First-principles data

Crystal	Symmetry	Case	Method	Remark	Result
trigonal indium gallium aluminum antimonide In2GaAl3Sb6	P31m, No. 157	-	SevenNet-l3i5 (machine-learned potential)	without LO-TO splitting	highest zone-center phonon frequency 264 cm⁻¹
rhombohedral LuLiSi2O6	R-3, No. 148	-	DFT (PBEsol)	-	elastic Debye temperature 636.3 K
monoclinic Ti4PAsBiSb	P2/m, No. 10	(001)-plane biaxial strain: +1.5%	hybrid DFT (HSE06)	-	density of states within about 0.2 eV of the Fermi level 0.401 states/eV per atom; energy relative to the unstrained cell 4.570 meV/atom; mean in-plane stress, positive in tension 2.637 GPa
trigonal hafnium tin sulfide Hf2Sn3S10	P-3m1, No. 164	-	vdW-DF3-opt1	-	volume 22.3 Å³ per atom
trigonal calcium bismuth oxide CaBi2O6	P-31m, No. 162	-	BLYP+D3(BJ)	doubtful: it relaxed to a cell whose proportions differ from the given one's by over 8%	formation energy -1.43 eV per atom
rhombohedral cadmium zinc telluride Cd3Zn2Te5	R3m, No. 160	+3% [11-20] uniaxial strain	PET-OMat-S (machine-learned potential)	without LO-TO splitting	highest zone-center phonon frequency 175 cm⁻¹
trigonal SnGeSiO6	P312, No. 149	-	rigid-ion Morse (force field)	-	lowest optical phonon at the zone centre (negative if imaginary) 190.0 cm⁻¹
trigonal Ba3P2O2Se6	P-3m1, No. 164	-	DFT (PBEsol)	-	volume 26.7 Å³ per atom